{"compound": "hydrogenated amorphous silicon (a-Si:H) containing 10% hydrogen (H12Si108 supercell)", "system": "reaction Si-Si + HCl → Si-Cl + H-Si of one molecule with one Si-Si bond, one bond picked for low ETS, r = 2.33 Å, attacked Si coordination: 4 Si, leaving Si coordination: 4 Si at 89°/111°/134° to the bond", "method": "PBE0-D3(BJ) on r2SCAN+rVV10 geometries", "remark": "not checked against measurements; a learned potential made the glass; some cells of the glass have a lower form", "reactant complex energy with respect to the isolated molecule and the empty glass [eV]": -0.43}
{"compound": "amorphous InGaZnO4", "system": "reaction Ga-O + H2O → Ga-OH + H-O of one molecule with one Ga-O bond, at one 1.84 Å bond picked as typical, with the attacked Ga bonded to 4 O, and the leaving O to 2 Ga and 1 Zn at angles of 118° and 122° to the bond", "method": "PBE0-D3(BJ) on r2SCAN+rVV10 geometries", "remark": "not checked against measurements; a learned potential made the glass; other bonds change too; the search is unsure in glasses with a metal; includes a lasting rearrangement of the glass", "reactant complex energy with respect to the isolated molecule and the empty glass [eV]": 1.37}
{"compound": "La2Si2O7 (amorphous)", "system": "reaction Si-O + CH3OH → Si-OCH3 + H-O of one molecule with one Si-O bond, a single typical 1.66 Å bond between the attacked Si (bound to 4 O) and the leaving O (bound to 2 Si, bond angle 118°)", "method": "rev-vdW-DF2 on r2SCAN+rVV10 geometries", "remark": "not checked against measurements; a learned potential made the glass; other bonds change too; the search is unsure in glasses with a metal", "reactant complex energy with respect to the isolated molecule and the empty glass [eV]": 1.49}
{"compound": "glassy SiO2 of low density", "system": "reaction Si-O + HCl → Si-Cl + H-O of one molecule with one Si-O bond, one bond selected for low E_product, r = 1.64 Å, θ(Si–O–Si) = 134°, nearest neighbors of attacked Si: 4 O, of leaving O: 2 Si", "method": "r2SCAN+rVV10", "remark": "not checked against measurements; the glass is a bond-switching model", "reactant complex energy with respect to the isolated molecule and the empty glass [eV]": -0.29}
{"compound": "Hf2Si2O5N2 (amorphous)", "system": "reaction Si-N + HCl → Si-Cl + H-N of one molecule with one Si-N bond, one typical 1.72 Å Si–N bond, bonded neighbours: 2 O and 2 N for the target Si, 3 Si for the outgoing N, whose back-bonds lie at 109° and 128° to the bond", "method": "r2SCAN on r2SCAN+rVV10 geometries", "remark": "not checked against measurements; a learned potential made the glass; other bonds change too; the search is unsure in glasses with a metal", "reactant complex energy with respect to the isolated molecule and the empty glass [eV]": 2.26}
{"compound": "amorphous C96H54 (a-C:H, [H] = 36 at.%)", "system": "reaction C=C + NH3 → C(NH2)-CH of one molecule with one C=C bond, at one 1.35 Å bond picked for a low transition state and for a low product, with the attacked C bonded to 1 H and 2 C, and the double bond's other C to 1 H and 2 C at angles of 118° and 126° to the bond", "method": "r2SCAN+rVV10", "remark": "not checked against measurements; the glass is a bond-switching model", "reactant complex energy with respect to the isolated molecule and the empty glass [eV]": -0.48}
{"compound": "B- and P-doped silica glass with B:P:Si = 3:2:14 (simulated as Si28B6P4O75)", "system": "reaction Si-O + HBr → Si-Br + H-O of one molecule with one Si-O bond, a single typical 1.62 Å bond between the attacked Si (bound to 4 O) and the leaving O (bound to 2 Si, bond angle 142°)", "method": "r2SCAN+rVV10", "remark": "not checked against measurements; the glass is a bond-switching model", "reactant complex energy with respect to the isolated molecule and the empty glass [eV]": -0.54}
{"compound": "Al3O3N (amorphous)", "system": "reaction Al-O + H2 → Al-H + H-O of one molecule with one Al-O bond, cleavage of one typical 1.79 Å bond between the attacked Al (bonded to 2 O, 2 N) and O (bonded to 3 Al, at 119° and 139° to the cleaved bond)", "method": "rev-vdW-DF2 on r2SCAN+rVV10 geometries", "remark": "not checked against measurements; a learned potential made the glass; the search is unsure in glasses with a metal", "reactant complex energy with respect to the isolated molecule and the empty glass [eV]": 1.18}
{"compound": "amorphous ZrSiO4", "system": "reaction Zr-O + NH3 → Zr-NH2 + H-O of one molecule with one Zr-O bond, at one 2.24 Å bond picked as typical, with the attacked Zr bonded to 6 O, and the leaving O to 1 Si and 2 Zr at angles of 106° and 129° to the bond", "method": "PBE0-D3(BJ) on r2SCAN+rVV10 geometries", "remark": "not checked against measurements; a learned potential made the glass; other bonds change too; the search is unsure in glasses with a metal", "reactant complex energy with respect to the isolated molecule and the empty glass [eV]": -1.11}
{"compound": "amorphous Si4O5N2", "system": "reaction Si-O + HCl → Si-Cl + H-O of one molecule with one Si-O bond, at one 1.63 Å bond picked for a low transition state, with the attacked Si bonded to 3 O and 1 N, and the leaving O to 2 Si at an angle of 131° to the bond", "method": "r2SCAN on r2SCAN+rVV10 geometries", "remark": "not checked against measurements; a learned potential made the glass", "reactant complex energy with respect to the isolated molecule and the empty glass [eV]": -0.15}
{"compound": "a-SiC:H with 42 at.% H (modeled as Si40C44H60)", "system": "reaction Si-Si + CH3OH → Si-OCH3 + H-Si of one molecule with one Si-Si bond, selected typical bond: 2.38 Å, target Si coordination: 3 C and 1 Si, leaving Si coordination: 3 C and 1 Si, angles to the bond at the leaving atom: 97°, 109°, 115°", "method": "r2SCAN+rVV10", "remark": "not checked against measurements; the glass is a bond-switching model", "reactant complex energy with respect to the isolated molecule and the empty glass [eV]": -0.66}
{"compound": "Ga2O3 (amorphous)", "system": "reaction Ga-O + NH3 → Ga-NH2 + H-O of one molecule with one Ga-O bond, attack at Ga 4-fold coordinated by O, leaving O 2-fold coordinated by Ga with a 103° bond angle, one 1.79 Å bond chosen for low TS and product energies", "method": "r2SCAN+rVV10", "remark": "not checked against measurements; a learned potential made the glass; other bonds change too; the search is unsure in glasses with a metal; includes a lasting rearrangement of the glass", "reactant complex energy with respect to the isolated molecule and the empty glass [eV]": -1.17}
{"compound": "amorphous SiOCN (hydrogen content 11 at.%, cell composition Si40O40N18C10H14)", "system": "reaction Si-O + HCl → Si-Cl + H-O of one molecule with one Si-O bond, attack at Si 4-fold coordinated by O, leaving O 2-fold coordinated by Si with a 144° bond angle, one 1.63 Å bond chosen for low TS and product energies", "method": "r2SCAN+rVV10", "remark": "not checked against measurements; the glass is a bond-switching model", "reactant complex energy with respect to the isolated molecule and the empty glass [eV]": -0.54}
{"compound": "GeS2 (amorphous)", "system": "reaction S-S + CH3OH → S-OCH3 + H-S of one molecule with one S-S bond, at one 2.06 Å bond picked as typical, with the attacked S bonded to 1 S and 1 Ge, and the leaving S to 2 S at an angle of 107° to the bond", "method": "PBE0-D3(BJ) on r2SCAN+rVV10 geometries", "remark": "not checked against measurements; a learned potential made the glass", "reactant complex energy with respect to the isolated molecule and the empty glass [eV]": -0.50}
{"compound": "GeSe2 (amorphous)", "system": "reaction Se-Se + HBr → Se-Br + H-Se of one molecule with one Se-Se bond, at one 2.41 Å bond picked for a low transition state, with the attacked Se bonded to 1 Ge and 1 Se, and the leaving Se to 1 Ge and 1 Se at an angle of 86° to the bond", "method": "r2SCAN on r2SCAN+rVV10 geometries", "remark": "not checked against measurements; a learned potential made the glass", "reactant complex energy with respect to the isolated molecule and the empty glass [eV]": 0.00}
{"compound": "CaMgSi2O6 (amorphous)", "system": "reaction Ca-O + H2 → Ca-H + H-O of one molecule with one Ca-O bond, at one 2.24 Å bond picked for a low transition state, with the attacked Ca bonded to 5 O, and the leaving O to 1 Si, 1 Mg and 1 Ca at angles of 99° and 107° to the bond", "method": "rev-vdW-DF2 on r2SCAN+rVV10 geometries", "remark": "not checked against measurements; a learned potential made the glass; other bonds change too; the search is unsure in glasses with a metal", "reactant complex energy with respect to the isolated molecule and the empty glass [eV]": 0.07}
{"compound": "p-OSG (SiCOH) with 2 CH3 per 3 Si (cell composition Si27C18O45H54)", "system": "reaction Si-CH3 + CH3OH → Si-OCH3 + CH4 of one molecule with one Si-CH3 bond, one bond chosen as representative, 1.84 Å long, coordination 3 O + 1 C at the attacked Si and 3 H + 1 Si at the leaving C, angles to the bond at that C 111°, 111°, 111°", "method": "rev-vdW-DF2 on r2SCAN+rVV10 geometries", "remark": "not checked against measurements; the glass is a bond-switching model", "reactant complex energy with respect to the isolated molecule and the empty glass [eV]": -0.45}
{"compound": "amorphous silicon oxycarbide with 9% C and no H (modelled as Si42C10O64)", "system": "reaction Si-C + HBr → Si-Br + H-C of one molecule with one Si-C bond, at one 1.85 Å bond picked as typical, with the attacked Si bonded to 3 O and 1 C, and the leaving C to 4 Si at angles of 106°, 114° and 122° to the bond", "method": "PBE0-D3(BJ) on r2SCAN+rVV10 geometries", "remark": "not checked against measurements; the glass is a bond-switching model", "reactant complex energy with respect to the isolated molecule and the empty glass [eV]": -0.48}
{"compound": "amorphous WO3", "system": "reaction W-O + HF → W-F + H-O of one molecule with one W-O bond, at one 1.93 Å bond picked as typical, with the attacked W bonded to 6 O, and the leaving O to 2 W at an angle of 109° to the bond", "method": "rev-vdW-DF2 on r2SCAN+rVV10 geometries", "remark": "not checked against measurements; a learned potential made the glass; its cells are open ones, with large voids; the search is unsure in glasses with a metal", "reactant complex energy with respect to the isolated molecule and the empty glass [eV]": -0.40}